DFT results

Au₂BaMn(110) slab (No. 123), 7.3-Å-thick slab | RPBE | net magnetic moment: 1.13 μB per atom